Simulation summary

Fe13Si3 [No. 221]
functional: r²SCAN
total magnetic moment per atom: 1.95 μB per atom

CaIn2Se2 [No. 166]
functional: r2SCAN+rVV10
total magnetic moment per atom: 0.00 μB per atom

ZnSnSbP [No. 9]
functional: r2SCAN+rVV10
total magnetic moment per atom: 0.00 μB per atom

Na3NdBi [No. 129]
functional: BEEF-vdW
remark: 4f moments left out
total magnetic moment per atom: 0.00 μB per atom

Zn2Be3Si5N10 [No. 24]
functional: r²SCAN
total magnetic moment per atom: 0.00 μB per atom

LaAgO3 [No. 167]
functional: r²SCAN
remark: the magnetic order is undecided
total magnetic moment per atom: 0.00 μB per atom

SiPS [No. 55]
functional: r²SCAN
total magnetic moment per atom: 0.00 μB per atom

ZrMnCo4Zn2 [R-3m]
functional: r²SCAN
total magnetic moment per atom: 0.00 μB per atom

sulvanite-type Cu3TaS4 [P-43m]
functional: r²SCAN
total magnetic moment per atom: 0.00 μB per atom

Er2BiThO4 [No. 123]
functional: r²SCAN
remark: 4f moments left out
total magnetic moment per atom: 0.00 μB per atom

Lu5RhAu9 [No. 107]
functional: r²SCAN
total magnetic moment per atom: 0.00 μB per atom

Ti2TlC [No. 129]
functional: r²SCAN
total magnetic moment per atom: 0.00 μB per atom